First-principles data

Compound	Symmetry	System	Theory	Remark	Result
Ti2ZrNi4Sb4	I-42m	+3% shear strain between [100] and [001]	r²SCAN	without LO-TO splitting	top zone-centre optical mode 274 1/cm
Cu₂Mg₆Pd	P3̄m1	-	r2SCAN+SOC	-	calculated VBM–CBM gap 0.00 eV
Co₂Ge₂Y	I4/mmm	(001) biaxial strain, ε = -1.5%	HSE	-	calculated VBM–CBM gap 0.00 eV
RbAuSe2	P4/mbm	-	HSE	-	calculated VBM–CBM gap 1.82 eV
BW₂	I4/mcm	(110) biaxial strain, ε = -0.75%	r²SCAN	-	out-of-plane strain ε_⊥ for the (110) orientation 0.591 %
Cd₂HgMg₂Te₅	R3m	-	GGA-PBEsol	-	lowest ω_opt(Γ) (< 0 if imaginary) 17.60 1/cm; basal-plane (⊥ c) lattice thermal conductivity at T = 300 K 2.737 W/m·K
AlO₆Pb₂Ta	Fm3̄m	-	SevenNet-0 (machine-learned potential)	-	ΔH_f -2.24 eV/atom
AsIO₂Pb	Cmcm	-	GGA-PBEsol	doubtful: two programs disagree under PBEsol	ε(0) 35.2